{"formula": "ZnGa3", "sg": "P4/mmm", "xc": "r2SCAN", "shear modulus [GPa]": 6.3, "Young modulus [GPa]": 18.4, "Poisson's ratio (μ)": 0.45, "crystallographic density Dx [g/cm3]": 6.76, "hydrostatic bulk modulus [GPa]": 62.9, "elastic anisotropy index Aᵁ": 1.4}
{"formula": "cubic SnPdRhSc", "sg": "F-43m, #216", "xc": "r2SCAN", "absorptive part of the interband relative permittivity at 0.5 eV": 26, "absorptive part of the interband relative permittivity at 0.75 eV": 16, "absorptive part of the interband relative permittivity at 1 eV": 17, "absorptive part of the interband relative permittivity at 1.25 eV": 12, "absorptive part of the interband relative permittivity at 1.5 eV": 13, "absorptive part of the interband relative permittivity at 2 eV": 9.1}
{"formula": "Pd2Au3In3", "sg": "P-62m", "xc": "r2SCAN", "remark": "metallic, and in good metals electrons carry most of the heat", "K/μ": 3.32, "longitudinal speed of sound [km/s]": 3.59, "transverse elastic wave velocity vt [km/s]": 1.66, "mean sound velocity vm [km/s]": 1.87, "θD [K]": 211, "theoretical minimum κL [W m⁻¹ K⁻¹]": 0.55}
{"formula": "triclinic C32H26CuN8O10", "sg": "P-1, #2", "xc": "r2SCAN+rVV10", "electron occupation of the 3d subshell per copper atom": 9.3, "DOS-weighted average of E − E_VBM over occupied Cu 3d states [eV]": -2.00, "electron occupation of the 2p subshell per carbon atom": 2.6, "DOS-weighted average of E − E_VBM over occupied C 2p states [eV]": -5.37, "electron occupation of the 2p subshell per oxygen atom": 4.6, "DOS-weighted average of E − E_VBM over occupied O 2p states [eV]": -4.37}
{"formula": "α-PbCl2-type manganese(II) fluoride", "xc": "r2SCAN+U", "effective mass of holes in the a direction [mₑ]": 6.8, "hole effective mass along [010] [mₑ]": 12}
{"formula": "rhombohedral Pd5Nb", "sg": "R32, #155", "xc": "r2SCAN", "nearest-neighbour spacing d(Pd–Pd) [Å]": 2.76, "Nb–Pd nearest-neighbor distance [Å]": 2.77}
{"formula": "monoclinic Ge2VBr6", "sg": "C2/m, #12", "xc": "r2SCAN+U+rVV10", "in-plane electron effective mass [mₑ]": 0.45, "density of states effective mass for electrons [mₑ]": 0.76, "effective conduction band density of states (300 K) [per cm³]": 1.7e+19, "separation between the lowest conduction band and the next one of the same spin [eV]": 0.25, "opposite-spin CB edge relative to the overall CB minimum [eV]": 0.03, "hole effective mass mh* [mₑ]": 1.5}
{"formula": "orthorhombic Ga6PtRh5", "sg": "Immm, #71", "xc": "r2SCAN", "CIELAB lightness L*": 73, "CIELAB a*": 3, "CIELAB b*": 0.00, "chroma C*": 3}
{"formula": "Rh3CuB2", "sg": "Ibam", "xc": "r2SCAN", "average Bader volume per Rh atom [Å^3]": 14.6, "average Bader volume per Cu atom [Å^3]": 11.2, "average Bader volume per B atom [Å^3]": 6.9}
{"formula": "monoclinic BOF (boron oxyfluoride)", "sg": "Cm, #8", "xc": "r2SCAN+rVV10", "hole effective mass along [010] [mₑ]": 0.92, "mh* along c [mₑ]": 7.3}
{"formula": "cubic InPd3", "sg": "Pm-3m, #221", "xc": "r2SCAN", "density of electronic states at εF [per eV per atom]": 0.75}
{"formula": "C20H32Cl2MnN4O12", "sg": "P-1", "xc": "r2SCAN+rVV10 shifted to the HSE06 gap", "refractive index na at 589 nm": 1.52, "principal refractive index at 589 nm (axis inclined 30° to c)": 1.74, "refractive index at 589 nm in a direction 22° from the b axis": 2.24}
{"formula": "orthorhombic Sn2Mg5", "sg": "Ibam, #72", "xc": "r2SCAN", "absorptive part of the interband relative permittivity at 3 eV": 16, "absorptive part of the interband relative permittivity at 5 eV": 2.4}
{"formula": "orthorhombic CoMnAs", "sg": "Pnma, #62", "xc": "r2SCAN", "Mn-3d N(EF) per eV per Mn atom": 0.22, "Co-3d N(EF) per eV per Co atom": 0.41, "As-4s N(EF) per eV per As atom": 0.014, "As-4p N(EF) per eV per As atom": 0.077}
{"formula": "monoclinic SnInPt2Ba", "sg": "P21/m, #11", "xc": "r2SCAN", "unscreened Drude plasma energy [eV]": 3.84, "lowest bare plasma energy over all polarisations [eV]": 3.17, "lowest plasmon energy ħω_pl [eV]": 11.44, "Q_LSP (−ε′/ε″) at 633 nm": 0.46, "αs (opaque sample) [%]": 39, "visible transmittance T_vis at a film thickness of 10 nm [%]": 34}
{"formula": "tetragonal Sn6Ir4Zr", "sg": "I-42m, #121", "xc": "r2SCAN", "avg. Im ε_inter for λ from 800 to 2500 nm": 20}
{"formula": "monoclinic KV2P3O12", "sg": "Cc, #9", "xc": "r2SCAN+U", "ΔE_hull [meV/atom]": 0.0, "crystallographic density Dx [g/cm3]": 3.08}
{"formula": "tetragonal Bi2Sc2Ca2P", "sg": "I4/mmm, #139", "xc": "r2SCAN+rVV10", "dip position in the reflection spectrum [nm]": 400, "R at the reflectance dip [%]": 41}
{"formula": "orthorhombic AuPt2CaO6", "sg": "Cmmm, #65", "xc": "r2SCAN", "B0 [GPa]": 192}
{"formula": "triclinic C7H7Ag2BrO8S", "sg": "P-1, #2", "xc": "r2SCAN+rVV10", "hole mass 10° off [10−1] [mₑ]": 4.9, "hole mass 16° off [101] [mₑ]": 10}
{"formula": "hexagonal Au2Pd3Ba", "sg": "P6/mmm, #191", "xc": "r2SCAN", "C11 [GPa]": 144, "C12 [GPa]": 73.0, "C13 [GPa]": 78.8, "C33 [GPa]": 213, "C44 [GPa]": 43.5}
{"formula": "hexagonal PtGdAs", "sg": "P63/mmc, #194", "xc": "r2SCAN", "theoretical band gap including spin-orbit coupling [eV]": 0.00}
{"formula": "hexagonal IrNiTa", "sg": "P63/mmc, #194", "xc": "r2SCAN", "theoretical band gap including spin-orbit coupling [eV]": 0.00}
{"formula": "rhombohedral Mn2La3Sb3O14", "sg": "R-3m, #166", "xc": "HSE06", "theoretical smallest direct gap [eV]": 2.45, "theoretical band gap including spin-orbit coupling [eV]": 2.45}